Calculated properties

K₂NaTlZn₆O₈ (P2₁, monoclinic), temperature: 300
functional: HSE
phonon thermal conductivity along c at 300 K from Boltzmann transport calculations with the HSE06 hybrid functional: 1.38 W m⁻¹ K⁻¹

CuBeSi3As5 (P1), (032) surface
functional: r²SCAN
remark: may be polar
surface energy σ: 0.86 J/m²

Rh₃AlBi₂ (P6̄2m, hexagonal)
functional: rev-vdW-DF2
formation energy: -0.12 eV atom⁻¹

Sr₆MgNiAg₄ (Amm2, orthorhombic)
functional: r²SCAN
net magnetic moment μ: 0.00 μB per atom